Computed values

PBEsol gives EuGaPb (P63/mmc) an average volume per atom of 26.4 Å^3/atom.

PBEsol gives α-sodium cobalt oxide (remark: doubtful) a computed lowest direct bandgap of 0.922 eV.

LDA predicts that orthorhombic perovskite bismuth indate (No. 33) has a computed lowest direct bandgap of 2.956 eV.

TASK gives monoclinic SrZn₂PbTe₄ (No. 10) (remark: doubtful: the gap is so narrow that the bands may be inverted) an electron effective mass of 0.15 mₑ.

HISS gives orthorhombic Y₅ScIr₃Pd₃ (No. 44) a computed band gap E_g of 0.00 eV.

GLLB-SC predicts that orthorhombic Sc₃SbIn₂F₁₄ (No. 44) (at 15 GPa) has a computed lowest direct bandgap of 5.755 eV.

r2SCAN predicts that V (Im-3m) (+1% biaxial strain in the (111) plane) has a lattice constant a of 2.984 Å, a crystallographic density D_x of 6.372 g/cm3, a mean nearest-neighbour distance of 2.533 Å, a d_min(V–first shell) of 2.533 Å, a first-shell V bond distance (max.) of 2.601 Å and a strain perpendicular to the (111) plane of -1.974 %. As measured, unstrained V (Im-3m) has a density of 6.1 g/cm³ (293 K). As measured, unstrained V (bcc, Im-3m) has a = 3.03 Å.

r2SCAN predicts that tetragonal MnGe₄S₅ (No. 79) (AFM, alternating (001) planes) (remark: doubtful: it includes the strain energy of another functional's geometry) has an E − E_FM (FM-initialized reference) of 1.56 meV per Mn atom.